Within HISS+SOC, LaThN2I [P2_1/m] (external pressure of 1 GPa) is found to have a theoretical minimum vertical band gap of 3.549 eV.
Within DFT (r2SCAN), Cu2CdGeS2Te2 [Fmm2] is found to have a theoretical minimum vertical band gap of 0.232 eV.
Within hybrid DFT (HSE06), Cd4Zn3S5Te2 [R3m] is found to have a theoretical minimum vertical band gap of 0.511 eV.
Within hybrid DFT (HSE06), Mg2CdHgS2Se2 [Pmm2] (-1.5% biaxial strain in the (010) plane) is found to have a theoretical minimum vertical band gap of 1.974 eV.